InGa5Se6 (Cm), sheet, 2 layers; PBE+D3(BJ) (remark: doubtful); ionisation energy 5.46 eV
ordered Sb₂Se₁.₅Te₁.₅ (No. 10), atomically thin sheet, 1 layer; HSE03; ionisation energy 5.21 eV
ordered Mg₀.₅Cd₀.₂₅Zn₀.₂₅O (No. 156), (112̄0) surface plane, 6.6 Å film; DFT (PBE); ionisation energy 5.71 eV
InScN2 (P3m1), (11-20) surface, 7.1 Å film; DFT (PBEsol); ionisation energy 4.65 eV
GeAsSe (Pnna), sheet, 1 layer; PBEsol+D3(BJ); ionisation energy 5.43 eV
β-gallium(II) selenide, atomically thin sheet, 1 layer; DFT-LDA; ionisation energy 6.06 eV [experiment: GaSe (phase not stated): ionisation energy 5.4 eV]
Rb₂PtI₆ (rubidium hexaiodoplatinate) (No. 225), (111) surface plane, 19.3 Å film; HSE06@PBE; ionisation energy 6.04 eV
YAlO₃ (yttrium orthoaluminate) (No. 167), (112̄0) surface plane, 10.5 Å film; DFT (PBE); ionisation energy 6.67 eV
chlorargyrite (silver(I) chloride), (001) surface plane, 11.1 Å film; PBE0@PBE; ionisation energy 7.14 eV [experiment: AgCl (Fm-3m): ionisation energy 6 eV (photoemission threshold)]
monoclinic indium monoselenide (No. 12), atomically thin sheet, 3 layers; PBE0@PBE; ionisation energy 6.11 eV
SnSO4 (Pnma), sheet, 1 layer; rev-vdW-DF2; ionisation energy 8.36 eV
cubic boron arsenide, (110) surface plane, 20.4 Å film; r²SCAN+D3(BJ); ionisation energy 5.26 eV
CrSBr (chromium sulfur bromide) (No. 59), atomically thin sheet, 2 layers; r²SCAN+rVV10; ionisation energy 6.41 eV
LaAgOS (lanthanum silver oxysulfide) (No. 129), (100) surface plane, 8.1 Å film; HSE06@PBE; ionisation energy 4.73 eV
LiAg₃Br₄ (No. 12), (010) surface plane, 10.2 Å film; DFT (PBE); ionisation energy 5.50 eV
ZnO (zinc(II) oxide) (No. 136), (110) surface plane, 13.7 Å film; HSE06@PBE; ionisation energy 7.37 eV [experiment: ZnO (P63mc): ionisation energy 7.92 eV]
CrCl₃ (chromium trichloride) (No. 153), atomically thin sheet, 2 layers; rev-vdW-DF2; ionisation energy 6.75 eV
ZrSiO₄ (zirconium orthosilicate), slab cut parallel to the (001) plane, about 13 Å thick, with S for the outermost O; DFT (PBE); ionisation energy 5.89 eV
WZ aluminum arsenide, (101̄0) surface plane, 6.9 Å film; LAK; ionisation energy 5.70 eV [experiment: AlAs (F-43m): ionisation energy 6 eV]
wurtzite ZnSe (P63mc), (10-10) surface, 10.4 Å film; HSE06@PBE; ionisation energy 6.33 eV [experiment: ZnSe (F-43m): ionisation energy 6.76 eV]
delafossite CuInO2 (R-3m), (11-20) surface, 6.7 Å film; DFT (r2SCAN); ionisation energy 4.65 eV
Ta2O5 (Pmmn), (010) surface, 13.0 Å film; DFT (PBEsol); ionisation energy 5.63 eV
Sn3S2Se4 (Cm), sheet, 2 layers; r²SCAN+D3(BJ) (remark: doubtful); ionisation energy 6.17 eV
TlGaPAs (No. 156), (112̄0) surface plane, 6.1 Å film; DFT (PBEsol); ionisation energy 5.17 eV